At the PBEsol (partly with r2SCAN force constants) + T-matrix and Boltzmann transport level, the Fe_Ga defect in GaN (gallium(III) nitride) (charge +1, 4 unpaired electrons, no free-carrier scattering, 1e20 defects/cm³, averaged over directions) (remark: the same calculation in r2SCAN missed its lab check on dopants that give free carriers; the defect's scattering is probably a little low; leaves out scattering by the defect's spin or reorientation; from a small supercell, whose images affect the defect strongly; sensitive to a small gap between the defect's levels) shows a κ_ph at T = 200 K of 155 W m-1 K-1, a κ_ph at T = 400 K of 88.4 W m-1 K-1 and a κ_ph at T = 600 K of 63.5 W m-1 K-1.

According to r2SCAN + T-matrix and Boltzmann transport, Ca on In's site in zinc-blende InP (F-43m) (charge -1, no free-carrier scattering, 1e20 defects/cm³) (remark: this method missed its lab check on dopants that give free carriers; the defect's scattering is probably a little low) has a κ_ph at T = 200 K of 30.2 W m-1 K-1, a κ_ph at T = 400 K of 17.6 W m-1 K-1 and a κ_ph at T = 600 K of 12.4 W m-1 K-1.

According to PBEsol (partly with r2SCAN force constants) + T-matrix and Boltzmann transport, a Zn-for-B substitution in BN (F-43m) (net charge -1 per defect, number density 1 x 10^20/cm^3, scattering by free charge carriers excluded) (remark: the same calculation in r2SCAN missed its lab check on dopants that give free carriers; the defect's scattering is probably a little low) has a κ_ph at T = 200 K of 532 W m-1 K-1, a κ_ph at T = 400 K of 315 W m-1 K-1 and a κ_ph at T = 600 K of 265 W m-1 K-1.

At the r2SCAN + T-matrix and Boltzmann transport level, P on O's site in bixbyite In2O3 (Ia-3) (charge +5, P relaxed off the site, like an interstitial beside a vacancy, no free-carrier scattering, 1e20 defects/cm³) (remark: this method missed its lab check on dopants that give free carriers; the defect's scattering is probably a little low; may not be converged in the phonon mesh; rough, as an atom is too loosely held to be harmonic) shows a κ_ph at T = 200 K of 6.70 W m-1 K-1, a κ_ph at T = 400 K of 4.76 W m-1 K-1 and a κ_ph at T = 600 K of 3.85 W m-1 K-1.